## Sc3Pt3CuGe2 (space group P-62m), (10-10) surface, 22.7 Å film
DFT (PBEsol) results
DOS near EF (about ±0.2 eV): 0.573 states/eV per atom

## PdPt2Ge4 (space group R-3m)
HISS results
DOS near EF (about ±0.2 eV): 0.269 states/eV per atom